Ca3NiAl3Si2 (space group P-62m) by SCAN+rVV10 (remark: doubtful: it includes the strain energy of another functional's geometry) → formation energy -0.48 eV/atom
Au4Pd4Cr (space group I4/mmm), (100) face, 8.4 Å thick layer by HSE06 (remark: not the ground state) → calculated bandgap energy 0.00 eV
Ir5Ru4V4 (space group I4/m), (100) face, 9.7 Å thick layer by r²SCAN+SOC → workfunction 4.54 eV
ZnKP, film with its surfaces parallel to the (11-20) planes, ~8 Å thick, outermost K replaced by Cs by N12-SX → calculated bandgap energy 1.95 eV
chalcopyrite ZnSnN2 (space group I-42d) by PBEsol+D3 → calculated largest energy gap near the Fermi level 0.263 eV, calculated HOMO-LUMO gap 0.263 eV
MnPd4Cu4 (space group I4/mmm), (100) surface, 7.9 Å film by r2SCAN → D(E) averaged from about 0.2 eV below to about 0.2 eV above E_F 0.439 states/eV per atom, spin polarization near E_F -11.70 %, maximum local spin moment 3.987 Bohr magnetons
Ba2MgSeO6 (space group Fm-3m) by SevenNet-l3i5 (machine-learned potential) → shear modulus (VRH average) 70.45 GPa, Hill Young's modulus E_H 176.6 GPa, stiffness matrix element C11 177.5 GPa, stiffness matrix element C12 90.38 GPa, stiffness matrix element C44 97.25 GPa, ν_H 0.254
Sn2Zn2GeO8 (space group C2/m), (100) face, 15.6 Å thick layer by PBEsol → mean nearest-neighbour (NN) spacing 1.943 Å, height difference between the highest and lowest nuclei in the film 14.32 Å, minimum nearest-neighbour distance 1.877 Å